First-principles data

luzonite Ga3AlAs4 (P-43m), Na on Al's site, an ordered alloy | r2SCAN with HSE06 band edges + a polaron self-interaction correction (remark: may be too deep) | (-/2-) thermodynamic transition level above the valence band edge 0.83 eV | (-/2-) thermodynamic transition level below the conduction band edge 0.84 eV
hydroxylated monoclinic HfO2(001), with 7.6 bridging OH per nm², etch step *Hf + *OH + HF(g) + NH3(g) → *Hf-F + H2O(g) + NH3(g) (HF turning OH into H2O, with NH3 as the proton's relay), 1.06 nm² cell | rev-vdW-DF2//r2SCAN+rVV10 (remark: not checked against measurements) | co-adsorption energy of both molecules before reaction (negative if bound) -1.23 eV | reaction energy from the separated reactants to the separated products 0.40 eV | ΔE$_{rxn}$ (separated reactants → separated products, most favourable site found) -0.44 eV
formation of SiF$_2$(OH)(GeH$_3$) and GeH$_4$ from HF and SiF(OH)(GeH$_3$)$_2$ in aqueous solution, purely implicit solvation in pure water, undissociated molecules at 1 M | LC-ωPBE-D3(BJ)/SMD//B3LYP-D4 (remark: checked against only a few measurements; the continuum hydrates HF too weakly) | Δ$_r$G(25 °C) -132.5 kJ/mol
SiO$_2$ on Si$_{0.5}$Ge$_{0.5}$(001) pseudomorphic to Si, Si dangling bond (backed by two Si and one Ge, a centre of the Pb family) with added F near the interface, z = 0.9 Å into Si$_{0.5}$Ge$_{0.5}$, with z = 0 at interface 1 | DFT (r2SCAN) (remark: one site in one model; the site was built around H, so may be tight; a lower structure may be missing; not checked against measurements) | passivation reaction energy E$_r$ (products minus reactants) using F$_2$ molecules as the reference, with the Fermi level halfway between the Si$_{0.5}$Ge$_{0.5}$ band edges -4.78 eV | passivation reaction energy (negative if exothermic) from HF, releasing 1/2 H$_2$, Fermi level at mid-gap of Si$_{0.5}$Ge$_{0.5}$ -1.97 eV
V_O with added S near the a-Al$_2$O$_3$/a-SiO$_2$ interface, 0.6 Å into the a-Al$_2$O$_3$ from interface 1 | hybrid DFT (HSE06) (remark: one site in one model) | net magnetic moment (spin only) in charge state +1 1 μB | shortest interatomic distance from the S atom to a bonded neighbour, Si, charge state +1 2.121 angstrom | q$_{IAO}$(S), charge state +1 -0.02 e | maximum Hirshfeld spin moment on a single atom (S), charge state +1 0.67 μB
bixbyite yttrium(III) oxide, Ti incorporated on the Y sublattice, on Y bonded to 6 O at 2.28 Å on average, magnetization 0 μB per cell at charge +1 and 1 μB per cell at charge 0 | DFT (r2SCAN) (remark: the host also self-traps holes; such energies were too low in their lab check) | vertical PL energy, valence band hole captured by the defect at q = 0 2.13 eV | vertical valence-band-to-defect transition energy, initial charge +1 4.36 eV
gas-phase dissociative ionization e⁻ + Y(NH2)(OEt)2 → Y(NH2)(OEt) + OEt⁺ (rearranged) + 2 e⁻ | ωB97M-V//ωB97X-D3(BJ) (remark: not checked against measurements) | thermodynamic threshold (T = 0 K) 11.10 eV
pristine Cu(100), Si atom (in Cl5Si2; bonded to 2 Cl and Si, and to 2 Cu of the surface) of reacted Si2Cl6 (split into Cl5Si2 (on Cu) and Cl (on Cu)), θ = 0.99 nm⁻² | PBEsol ΔSCF on r2SCAN+rVV10 geometries (remark: not checked against measurements; other products may be lower) | vacuum-referenced Si 2p3/2 binding-energy shift (work function of the adsorbate-free surface added) vs. gas-phase Si$_2$Cl$_6$ (Si bonded to 3 Cl and Si) -3.38 eV
α-cristobalite SiO$_2$(101) slab with single (Q3) silanols at a coverage of 4.9 nm⁻², surface O atom (bonded to Si, and to Mn of the adsorbate; 0.4 Å below the adsorbate-free surface's top heavy atom) beside the adsorbed product of the step O-Mn(EtCp)* + H2O → O-Mn(OH)* + EtCpH (earlier: Mn(EtCp)2 binds at O-H and loses EtCp as EtCpH), θ = 0.61 nm⁻² | r2SCAN ΔSCF on r2SCAN+rVV10 geometries (remark: its lab check passed, but had no case like this; the product may have lower forms) | O 1s binding energy (referenced to the vacuum level of the adsorbate-free surface, calibrated to one measured line) 536.55 eV | O 1s binding energy shift relative to the substrate peak -1.43 eV | initial-state term of ΔE$_B$(O 1s) relative to the substrate line -0.98 eV | final-state term of ΔE$_B$(O 1s) relative to the substrate peak -0.45 eV
(100) boron nitride surface (F$\bar{4}$3m), B site 1.24 Å under the highest surface atom, stepped slab, 18.0 Å thick, 5.11 × 5.11 Å² cell | DFT (r2SCAN) (remark: may depend on the slab's thickness) | q$_{Bader}$ 2.25 e | d$_{min}$(B-N) 1.492 angstrom
hafnium zirconate (Pc), La incorporated on the Hf sublattice neighboring Al incorporated on the Zr sublattice, polar orthorhombic phase, Hf and Zr in alternate (001) planes, charge -1, spin 1/2, about C1 symmetry, nucleus: Zr with 7 O at 2.02 to 2.36 Å, 3.66 Å from the atom with the most spin | hybrid DFT (HSE06) (remark: this charge is never the stable one; the isotropic part is numerically unsure by about 3 MHz; the isotropic part lacks core polarization) | isotropic hyperfine parameter a for zirconium-91 1.96 MHz
zinc-blende ZnS(110), with one H2S for each top Zn, a third of them split into SH and H, O atom (in HO2; bonded to O, and to S of the surface) of reacted O3 (split into HO2 (with H from the slab, on S) and HOS (with SH from the slab, on Zn)), coverage 0.82 per nm² | r2SCAN ΔSCF on r2SCAN+rVV10 geometries (remark: not checked against measurements; the surface is metastable, as it has a lower form; other products may be lower; less sure, as electrons probably drifted into a level that the hole pulls down) | ΔBE(O 1s) vs. O bonded to O in O$_3$(g) -2.31 eV | final-state contribution ΔE$_{final}$ to the O 1s BE shift from O bonded to a neighboring O in gaseous O$_3$ -2.51 eV
a-In-Ga-O (cation ratio In:Ga = 2:1), metal atom (of those within 4 Å) whose 1s level changes most at interstitial H (charge +1) | DFT (r2SCAN) (remark: such values missed their lab check, which had only other elements; a learned potential made the glass; some sites include a lasting rearrangement of the glass) | mean abs(C_Q) of ¹¹⁵In over 19 sites where the atom is In 215 MHz | ¹¹⁵In nuclear quadrupole coupling constant C_Q (absolute value, minimum over 19 indium sites) 52 MHz | max. absolute ¹¹⁵In QCC (C_Q, 19 In sites) 362 MHz | site-to-site variation in the absolute ¹¹⁵In quadrupole coupling constant C_Q (1σ, 19 indium sites) 86 MHz | site-averaged magnitude of C_Q for ¹¹⁵In coordinated to 5 O (5 sites) 267 MHz | site-averaged magnitude of C_Q for ¹¹⁵In coordinated to 6 O (14 sites) 197 MHz
Ga-doped wurtzite Zn$_{0.67}$Mg$_{0.33}$O with Ga on 4.17% of cation sites and charge-compensating vacancies on 2.08% of cation sites, fully relaxed, single Zn$_{29}$Mg$_{16}$Ga$_2$O$_{48}$ SQS | DFT (r2SCAN) (remark: not checked against measurements) | a 3.249 angstrom | c-axis lattice parameter 5.165 angstrom
Ru solute atom at the Σ3 (111) symmetric tilt grain boundary about [1$\bar{1}$0] in fcc Ir, lowest-energy site, one solute atom per 0.77 nm² | DFT (r2SCAN) | minimum Ru-Ir distance from the solute 2.71 angstrom | Bader charge of solute Ru 0.36 e | V$_{Voronoi}$ of the Ru solute 14.1 Å3
a-In-Zn-O (cation ratio In:Zn = 1:2), Zn atom (bonded to 4 O; to 5 O without the defect; 3.76 Å from the defect) at an O vacancy with one H 2.9 Å away (charge -1; as H on metal; the missing O was bonded to 4 Zn; the metals nearest to the vacant site are Zn at 1.5 Å, Zn at 1.6 Å, Zn at 1.8 Å, Zn at 2.3 Å and Zn at 3.2 Å) | DFT (r2SCAN) (remark: not checked against measurements; a learned potential made the glass; it may ionize in a larger cell; metals trap two of the electrons, and in HSE06 such forms are almost never as stable as charge +1; without the cell's charged background, about 0.2 eV higher per unit of positive charge; with the core hole its sign may differ) | initial-state ΔBE(Zn 1s) vs. the Zn mean in the defect-free film 0.29 eV | Zn 1s BE shift (initial state only, same atom, defective minus pristine) 0.20 eV
antiferrodistortive strontium titanium oxide, Tc incorporated on the Ti sublattice, charge +1, spin 1, about C1 symmetry, nucleus: Ti with 6 O at 1.89 to 2.01 Å, 3.91 Å from the atom with the most spin | DD-PBE0 on HSE06 geometries (remark: hardly checked against measurements for such a metal; some of the distortion may be the host's own) | isotropic HFCC of titanium-47 1.06 MHz | axial component of the ⁴⁷Ti hyperfine tensor, (A∥ − a$_{iso}$)/2 -0.07 MHz
gaseous Sc(NMe2)3⁺, doublet, cation of: tris(dimethylamido)scandium | ωB97X-D3(BJ) | zero-point vibrational energy 6.636 eV
InAl$_3$As$_4$ (P$\bar{4}$3m), interstitial Li atom, alloy with ordered site occupancies | DD-RSH-CAM + a hydrogenic model with r2SCAN's band mass (remark: a lower state may be missing; this method missed its lab check) | (+/0) thermodynamic transition level above the valence band edge 2.20 eV | (+/0) thermodynamic transition level below the conduction band edge 0.06 eV
reaction Hf(NH3)CpCl3* → HfCpCl3* + NH3* on Hf/N-terminated HfN(100) | harmonic transition-state theory on optB88-vdW//rev-vdW-DF2 (remark: the same calculation in rev-vdW-DF2 missed its lab check on barriers; an adsorbate's ring lies on the surface, and has nearly left its metal; the barrier may be far too high, as the path may not begin at the reactant's lowest pose) | 200 °C forward rate constant, log10(k/s⁻¹) 1.5 | 300 °C forward rate constant, log10(k/s⁻¹) 3.5 | 400 °C forward rate constant, log10(k/s⁻¹) 4.9
amorphous 3:1:1 indium-gallium-zinc oxide, O atom (bonded to 1 In and 2 Ga; 3.97 Å from the defect) at an O vacancy holding two H (charge 0; as two H on metals; the missing O was bonded to 4 In; nearest metals In at 2.1 Å, In at 2.2 Å, In at 2.4 Å, In at 2.6 Å and In at 3.8 Å) | DFT (r2SCAN) (remark: not checked against measurements; a learned potential made the glass; the structure isn't a minimum in HSE06; with the core hole its sign may differ) | initial-state ΔBE(O 1s) vs. the O mean in the defect-free film -0.04 eV | O 1s BE shift (initial state only, same atom, defective minus pristine) -0.06 eV
substrate-free HfO$_2$ film 6 cation layers thick, cut parallel to the (001) plane of the monoclinic P21/c crystal, 2×1 cell with bare faces: 1 Ba substituted for Hf, 1 V_O, 53 Å² cell, dopant layer = 2nd cation layer from the surface | PBEsol on r2SCAN+rVV10 geometries (remark: not checked against measurements) | incorporation energy per Ba dopant from rocksalt BaO, with monoclinic HfO$_2$ as by-product 0.652 eV per Ba | change in vacuum-level offset upon doping (face nearer the dopants minus far face) 0.00 eV
an O vacancy near the interface of HfO2/SiO2 on Si(001) (model 2), 0.1 Å into the amorphous SiO2 from interface 3, the second interface of SiO2 with HfO2, at a site bonded to 1 Hf + 1 Si | hybrid DFT (HSE06) (remark: one site in one model) | net magnetic moment (spin only) in charge state +2 0.00 μB | minimum Si-Hf distance across the vacancy (q = +2) 4.93 angstrom
amorphous 1:4:1 indium-gallium-zinc oxide, O atom (bonded to 1 In, 1 Ga and 1 Zn; 3.23 Å from the defect) at interstitial H (charge -1; as H on metal; nearest metals In at 1.8 Å, Ga at 2.2 Å, Ga at 2.5 Å, Ga at 2.7 Å and In at 2.8 Å) | HSE06 on r2SCAN geometries (remark: such values missed their lab check; a learned potential made the glass; usually not the lowest form at this charge; includes a lasting rearrangement of the glass) | ¹⁷O QCC (C_Q) 4.95 MHz
HBr adsorbed on bare W-terminated WC(0001), non-dissociative adsorption, θ = 1.14 nm⁻² | RPBE (remark: at best metastable, as a reacted form is lower in r2SCAN+rVV10) | shortest bond length between an Br atom of the adsorbate and an W atom of the surface 2.89 angstrom
α-aluminium oxide (R$\bar{3}$c), Pt incorporated on the Al sublattice, charge -1, spin 1, about C3 symmetry, nucleus: Al with 6 O at 1.81 to 1.99 Å, 3.59 Å from the atom with the most spin, mean of 3 alike | DD-PBE0 on HSE06 geometries (remark: the isotropic part lacks core polarization) | ²⁷Al isotropic hyperfine coupling constant 1.21 MHz | b(²⁷Al) = (A$_∥$ − A$_{iso}$)/2 0.47 MHz
Cl/Ge(100) at a coverage of 3.1 nm⁻² (substrate initially bare with p(2×2) buckled dimers), recoil ejection of Cl from the surface, Cl recoil perpendicular to and away from the surface, outermost site, 1 Cl–Ge surface bond, cell area 1.28 nm², 0 K | r2SCAN molecular dynamics (remark: this method missed its lab check on differences between elements' cohesive energies) | min. recoil energy required for ejection 3.95 eV | threshold recoil energy / frozen-atom removal energy 1.11
single adatom of Ni at a step of type A (square microfacet) on Rh(111) | DFT (PBEsol) | first-neighbor distance to Rh at the foot of the step 2.41 angstrom | Bader atomic charge at the step foot 0.16 e | size of the Hirshfeld local spin moment at the step foot 0.24 μB
bixbyite In2O3 (Ia-3), Ru on In's site, charge +1, spin 1, on the In site with 6 O at a mean 2.18 Å, about Ci symmetry, nucleus: In with 6 O at 2.12 to 2.29 Å, 3.34 Å from the atom with the most spin, mean of 2 alike | PBEsol on HSE06 geometries | net unpaired spin inside the atomic Voronoi polyhedron 0.013 electrons
a 4-atom Sb cluster on monolayer 1T-PtSe2, unreacted with the surface | HSE06+D3(BJ)//r2SCAN+rVV10 (remark: the same calculation in r2SCAN+rVV10 missed its lab check) | flat-lying to heaped or upright conversion energy -1.36 eV
hafnon (hafnium(IV) silicate), Mn incorporated on the Hf sublattice, M$_{tot}$ = 4 μ_B at q = -1, M$_{tot}$ = 5 μ_B at q = -2 | DD-r2SCAN (remark: from an extrapolated curve; such barriers missed their lab check, and real ones can be far lower) | hole capture barrier E$_b$ (classical, CCD, initial charge state q = -2) 1.62 eV
fluorine interstitial (F_i) in amorphous Ga-Zn oxide with Ga:Zn = 5:1 | hybrid DFT (HSE06) (remark: a learned potential made the glass; not checked against measurements; a lower hop is often missed; one hop doesn't show how mobile it is) | σ over sites of the minimum single-hop migration barrier, F at q = -1 0.34 eV